At the DFT (PBEsol) level, BaRuO4F (C2/m) shows a largest spin moment on one atom of 0.404 μB.
According to r²SCAN+SOC, a Ge substitutional on Sn in Ag3SnSe3 (R-3) (1/4 substitution) (remark: doubtful: it includes the strain energy of another functional's geometry) has a substitution energy of 0.65 eV.
According to r²SCAN+rVV10+SOC, a sheet of Mo2SeTe3 (Pm) (2 layers) (remark: doubtful) has a work function of 4.53 eV.
At the DFT (PBEsol) level, a neutral N-site vacancy (4-fold site) in LaTaN2O (Pmc21) (40-atom simulation cell, with respect to the elemental phases) shows a formation energy of 2.75 eV.